1. amorphous Al2O3 with 7.2 OH per nm², reaction MoCl5 → MoCl4* + Cl* at a full inhibitor layer of iodoethane (bound by EtI + H* → C2H5* + HI; 4.5 per nm²), less one molecule per cell,, 1.11 nm² cell: optB88-vdW//r²SCAN+rVV10 (remark: not checked against measurements; a product has no bond to the surface, and might desorb; a surface atom is drawn up, over an unknown barrier; one patch of a glass that a learned potential made; other bonds change too; the slab has a lower form) reaction energy with the products still adsorbed, referenced to the separated reactants -1.87 eV
2. perovskite-type CaTiO$_3$ co-doped on the O sublattice with 1 N and 1 F per 8 formula units, lowest arrangement found, stress-free, space group P1, pseudocubic axes a ≤ b ≤ c, single domain at 0 K and fixed strain: r²SCAN+rVV10 with PBEsol's Born charges and ε∞ (remark: this method missed its lab check; functionals disagree on how polar it is; the cell is polar, so this may be a frozen ferroelectric's response; r2SCAN+rVV10 overestimates undoped CaTiO3's permittivity) static relative permittivity ε$_r$ (lowest principal value) 112, intermediate principal static dielectric constant 158, static dielectric constant ε$_s$ (largest principal component) 175
3. non-crystalline In-Ga oxide of metal composition In:Ga = 3:1, O atom (bonded to 2 In and 1 Ga; 2.74 Å from the defect) at an O vacancy (charge 0; the missing O was bonded to 3 In and 1 Ga; nearest metals In at 1.9 Å, In at 2.2 Å, In at 2.5 Å, Ga at 3.1 Å and Ga at 3.5 Å): DFT-r2SCAN (remark: such values missed their lab check; a learned potential made the glass; it may ionize in a larger cell; includes a lasting rearrangement of the glass) ¹⁷O quadrupolar coupling constant C_Q 5.58 MHz, electric-field-gradient (EFG) asymmetry η 0.81
4. P21/c monoclinic phase of HfO$_2$ with Nd dopants at 18.8% of cation sites and charge-neutralizing O vacancies at 4.69% of sites, stress-free, one quasi-random Hf26Nd6O61 cell: r²SCAN+rVV10 (remark: not checked against measurements; the polar phase is strongly distorted) total energy difference with respect to the polar Pca2_1 polymorph 8.1 meV per formula unit
5. a-Si$_2$N$_2$O surface with 1.7 NH$_2$ nm⁻², 3.4 OH nm⁻² and 3.4 NH nm⁻², reaction N-H* + SiH3Cl → N-SiH3* + HCl, 1.18 nm² cell: HSE06-D3(BJ)//r²SCAN+rVV10 (remark: not checked against measurements; its edge-sharing tetrahedra may be unusually reactive; one patch of a glass that a learned potential made; the adsorbed by-product has given its proton to another atom; the slab has a lower form) reaction energy with the products still adsorbed, referenced to the separated reactants -0.62 eV, energy required to desorb the gaseous product 0.95 eV
6. H substituting for O in a TiN(001)/monoclinic ZrO$_2$(010)/TiN(001) stack, 1.8 Å from the electrode's outer plane at interface 1, at a site bonded to 1 Ti + 2 Zr, 9.2×10¹³ per cm²: DFT-PBEsol (remark: one site in one model; not checked against measurements) defect formation energy at the electrode Fermi level, referenced to H$_2$ and O$_2$ molecules 4.71 eV
7. cleavage of the Si–O bond in Si(OH)$_3$-OH by aqueous HF, 3 further explicit waters, etchant at 1 mol/L, an alternative to the lowest path found, associative path: r²SCAN-D4/SMD//B3LYP-D4 (remark: this method missed its lab check) activation free energy at 25 °C (largest rise from the reactants or any earlier minimum) 59.6 kJ mol⁻¹
8. amorphous SiO$_2$ with 4.1 Si-CH$_3$ groups/nm², C atom (in C3H6O2; bonded to 2 H and 2 C) of reacted EtCOOH (turned into C4H9O2 (with CH3 from the slab, on Si)), coverage 0.69 per nm²: HSE06 ΔSCF on r²SCAN+rVV10 geometries (remark: its lab check passed, but had no case like this; one small patch, and a learned potential made the glass; other products may be lower) C 1s binding energy (referenced to the vacuum level of the adsorbate-free surface, calibrated to one measured line) 290.00 eV
9. halite-type AlN with gadolinium replacing 4.17% of the host cations, stress-free, one quasi-random Al46Gd2N48 cell: DFT (LDA) (remark: not checked against measurements) a lattice parameter 4.067 Å
10. gaseous TeBr3⁻, singlet, anion of: tellurium tribromide: ωB97X-D3(BJ) harmonic wavenumber of normal mode 1 of 6 in order of increasing frequency 59 cm^-1, harmonic wavenumber of normal mode 2 of 6 in order of increasing frequency 80 cm^-1, harmonic wavenumber of normal mode 3 of 6 in order of increasing frequency 86 cm^-1, harmonic wavenumber of normal mode 4 of 6 in order of increasing frequency 166 cm^-1, harmonic wavenumber of normal mode 5 of 6 in order of increasing frequency 176 cm^-1, harmonic wavenumber of normal mode 6 of 6 in order of increasing frequency 266 cm^-1
11. gas-phase reaction W(CO)5(SMe2) → W(CO)4(SMe2) + CO: PBE0-D3(BJ) W-L bond length in the reactant (L = leaving ligand, bound through C) 2.042 Å, overall Wiberg-Mayer bond order between the leaving ligand and the rest of the complex 0.84, relaxed bond force constant k$_{relaxed}$ for the bond that dissociates 242 N/m, sum of Bader atomic charges over the leaving ligand in the reactant -0.29 e, D$_e$ (frozen fragment geometries) 218 kJ mol⁻¹
12. polar orthorhombic (Pca21) HfO2, (001) film at -1% biaxial strain, uniform polarization reversal with the polar and spacer layers swapping roles: HSE06 on r²SCAN+rVV10 geometries (remark: not checked against measurements) ferroelectric switching barrier 82.4 meV per formula unit
13. gaseous GeMe(NH2)2, name: diamido(methyl)germanium: B2GP-PLYP-D3(BJ)//ωB97X-D3(BJ) (remark: not checked against measurements) IP_vert 6.96 eV, adiabatic ionization energy (AIE) 5.83 eV, vertical electron affinity (VEA) 0.58 eV, AEA 1.33 eV, vertical detachment energy of the anion 2.22 eV
14. bare ruthenium(0001), reaction [C5H7O2]* + Ru(chd)(CO)3 → [C5H7O2]Ru(chd)(CO)2* + CO (Ru(chd)(CO)3 = tricarbonyl(1,3-cyclohexadiene)ruthenium) at a full inhibitor layer of acetylacetone (enol) (bound by Hacac → C5H7O2* + ½ H2; 2.5 per nm²), 1.57 nm² cell: r²SCAN+rVV10 (remark: an unconfirmed saddle) reacting Ru-O distance at the transition state 2.97 Å, reacting Ru-C distance at the transition state 3.11 Å
15. Al(CH$_3$)$_3$(a) → Al(CH$_3$)$_2$(a) + CH$_3$(a) on the molybdenum (321) surface: RPBE//rev-vdW-DF2 (remark: no saddle was found on the path) activation energy along the proposed path, from the adsorbed reactant 0.11 eV, highest energy on the proposed pathway, relative to the vapor-phase reactant -1.18 eV
16. the reaction CH3CH(C)NCHCNCCH* → CH3CH(C)NCHCNC* + CH* on Ni(111): harmonic transition-state theory on RPBE//rev-vdW-DF2 (remark: the saddle has no imaginary mode on a rigid slab; the surface itself rearranges) log₁₀ of the forward rate constant k$_f$ (s⁻¹) at 200 °C 3.8, log₁₀ of the forward rate constant k$_f$ (s⁻¹) at 300 °C 5.3, log₁₀ of the forward rate constant k$_f$ (s⁻¹) at 400 °C 6.4, log10 k$_b$ (s⁻¹ per site, unit coverages) at 300 °C 3.9
17. amorphous In-Ga-Zn oxide (In:Ga:Zn = 1:1:2), O atom (of those within 4 Å) whose 1s level changes most at an O vacancy (charge +2): LAK with a full core hole on r²SCAN geometries (remark: such values missed their lab check; a learned potential made the glass; some sites aren't minima in HSE06; most sites include a lasting rearrangement of the glass) shift of the intensity-weighted mean energy of the oxygen K-edge absorption from the same atom's defect-free value, averaged across 16 sites -0.04 eV, O K-edge absorption centroid shift relative to the same atom without the defect, minimum over 16 sites -0.24 eV, shift in the center of gravity of the O K-edge absorption spectrum relative to the same atom in the defect-free structure, highest value among 16 sites 0.36 eV, O K-edge NEXAFS centroid shift scatter (1σ, N = 16 sites) 0.18 eV
18. gas-phase dissociative electron attachment e⁻ + SbH2(OEt) → SbH2 + OEt⁻: CCSD(T)//ωB97X-D3(BJ) (remark: not checked against measurements) thermodynamic threshold energy at 0 K 1.15 eV
19. P42/mnm phase of SnO$_2$ containing 1.1×10²¹ chlorine atoms per cm³ in place of 2.08% of its oxygen atoms, periodic array of neutral dopants, at the undoped r2SCAN lattice, site symmetry mm2, no spin-orbit coupling: TASK on r²SCAN geometries (remark: not checked against measurements; another form is close in energy, and other methods may prefer it) Fermi level relative to the conduction band minimum in the rigid-band model of the undoped host with the same number of electrons 1.210 eV, rigid-band DOS at E$_F$ of the host at the same n-type carrier concentration 1.8e+21 per eV per cm³
20. gas-phase reaction Rh(thd)(C2H4)2 → Rh(C2H4)2 + thd, thd: 2,2,6,6-tetramethyl-3,5-heptanedionato: PBE0-D3(BJ) Rh-L bond length in the reactant (L = leaving ligand, bound through O) 2.028 Å, overall Wiberg-Mayer bond order between the leaving ligand and the rest of the complex 0.69, sum of Bader atomic charges over the leaving ligand in the reactant -0.60 e, D$_e$ (frozen fragment geometries) 485 kJ mol⁻¹
21. gas-phase reaction Ni(Me-amd)2 → Ni(Me-amd) + Me-amd, Me-amd: N,N'-dimethylacetamidinate: optB88-vdW//PBE0-D3(BJ) (remark: not checked against measurements) enthalpy of reaction at 298 K 373.1 kJ mol⁻¹
22. C in Fd-3m, B on C's site next to Mg on C's site, in its lowest form at each charge: DFT-r2SCAN E(+1/0) - E$_{VBM}$ 0.88 eV, pressure coefficient of the (+1/0) charge transition level with respect to the valence band edge 1 meV/GPa, pressure coefficient of the energy separation from the (+1/0) level up to the CBM 4 meV/GPa
23. Hf$_{0.25}$Zr$_{0.75}$O$_2$ in the antipolar orthorhombic phase, space group Pbca (No. 61), stress-free, one quasi-random Zr24Hf8O64 cell: HSE06 on r²SCAN+rVV10 geometries (remark: not checked against measurements) HOMO energy relative to the polar Pca2_1 phase, anion-aligned -0.13 eV, conduction-band offset relative to the polar Pca21 phase (anion-aligned) -0.19 eV
24. tungsten monocarbide (WC) in P$\bar{6}$m2, cleavage fracture on (11$\bar{2}$0) planes, WC-type structure, cut between atomic planes 1.46 Å apart, with W and C outermost on both sides: DFT-r2SCAN (remark: not checked against measurements; r2SCAN probably overstates the clean faces' magnetism) work of cleavage into two relaxed (1×1) surfaces 8.08 J m⁻², rigid decohesion energy (sum over both surfaces, no relaxation) 9.20 J m⁻², peak tensile stress in unrelaxed cleavage 70.8 GPa, critical opening δ$_c$ at peak cohesive stress 0.55 Å, ideal work of separation per severed bond (no relaxation) 2.05 eV